* Cr2TiVN4 in Cm, on the lattice of Cr2TiNbN4: r2SCAN meta-GGA net spin moment 0.16 Bohr magnetons per atom
* FeWCl7 in P1, triclinic: rev-vdW-DF2 net spin moment 0.33 Bohr magnetons per atom
* MgCr5O8 in F-43m, cubic: DFT-LDA net spin moment 1.11 Bohr magnetons per atom
* CsMnFeO6 in P-31m, trigonal: DFT (PBEsol) (remark: not the ground state) net spin moment 0.33 Bohr magnetons per atom
* Ca2MnWO6 in P21/c: r2SCAN meta-GGA net spin moment 0.50 Bohr magnetons per atom
* KReF6 in Fm-3m, cubic: WC net spin moment 0.25 Bohr magnetons per atom
* Zr3VO in Cmcm, orthorhombic, AFM, alternating (001) planes: DFT-LDA net spin moment 0.00 Bohr magnetons per atom
* NpCuSbO in P4/nmm, tetragonal: MVS net spin moment 0.84 Bohr magnetons per atom
* CoCuSn in I4mm, tetragonal, under 8 GPa pressure: DFT (PBEsol) net spin moment 0.22 Bohr magnetons per atom
* RuFe2Al3 in P4/mmm, tetragonal: DFT (PBEsol) net spin moment 0.25 Bohr magnetons per atom
* MnNi5Ga4 in P4/mmm, tetragonal: PBEsol+SOC net spin moment 0.42 Bohr magnetons per atom
* PbGd2NiO5 in Immm: BEEF-vdW net spin moment 1.77 Bohr magnetons per atom
* Ba2FeNi3P8 in P-4m2: DFT (PBEsol) net spin moment 0.05 Bohr magnetons per atom
* MnAc2O4 in I4/mmm, tetragonal: r2SCAN meta-GGA net spin moment 0.68 Bohr magnetons per atom
* CoCuAs in P4/nmm, tetragonal: HSE06 hybrid DFT net spin moment 0.53 Bohr magnetons per atom
* Tl2RuCl2Br4 in C2/m: SOGGA net spin moment 0.22 Bohr magnetons per atom
* CaMn2P2 in I4/mmm, tetragonal, (001)-plane biaxial strain: +1%, cell clamped out of plane: DFT (PBEsol) net spin moment 0.38 Bohr magnetons per atom
* CoPt6In in P4/mmm: PBEsol+SOC (remark: not the ground state) net spin moment 0.37 Bohr magnetons per atom
* D019 WCo3 in P63/mmc, hexagonal: optB86b-vdW net spin moment 0.18 Bohr magnetons per atom
* MnNi2As in P4/mmm, tetragonal: vdW-DF net spin moment 0.00 Bohr magnetons per atom
* TaCo in Pm-3m, cubic: r2SCAN meta-GGA (remark: not the ground state) net spin moment 0.92 Bohr magnetons per atom
* FePt6Ag in P4/mmm: r2SCAN-L net spin moment 0.55 Bohr magnetons per atom
* FePt3 in Cmcm, orthorhombic: DFT (PBEsol) (remark: not the ground state) net spin moment 0.00 Bohr magnetons per atom [expt.: FePt3 (disordered fcc, Fm-3m): saturation moment per atom 1 μB (disordered by cold working, low temperature)]
* LiNiI4 in P2/m: r2SCAN meta-GGA net spin moment 0.20 Bohr magnetons per atom
* TiTaO4 in I-4m2, tetragonal, +0.8% (001) biaxial strain: r2SCAN meta-GGA net spin moment 0.13 Bohr magnetons per atom
* Sc2MnTiO6 in R3: r2SCAN meta-GGA net spin moment 0.50 Bohr magnetons per atom
* Cr4Ge2CN in P-3m1, spins ferromagnetic: r2SCAN+rVV10 net spin moment 1.18 Bohr magnetons per atom
* MnNiZn6 in I4/mmm, tetragonal: r2SCAN+rVV10 net spin moment 0.00 Bohr magnetons per atom
* C12H24MnN6O2S4 in P21/c, monoclinic: MVS net spin moment 0.10 Bohr magnetons per atom
* Ti2Cr6C4AsP3 in Cm, monoclinic, keeping the Ti2V6C4AsP3 lattice: HSE06 hybrid DFT net spin moment 0.89 Bohr magnetons per atom
* TiMnCrO6 in P312, trigonal, +1.2% [0001]/[1-100] shear strain: r2SCAN meta-GGA (remark: not the ground state) net spin moment 0.56 Bohr magnetons per atom
* MnPd2Li in Fm-3m, cubic: r2SCAN meta-GGA net spin moment 1.16 Bohr magnetons per atom